{"compound": "RuCl4(ads) on O-precovered Ru(0001) with an O areal density of 9.8 × 10^14 cm⁻²", "system": "supercell area of 1.02 nm²", "method": "rev-vdW-DF2", "remark": "this method missed its lab check on clean surfaces; it may split as it lands", "ΔΔE_ads vs. clean surface (positive = weaker binding) [eV]": 3.56}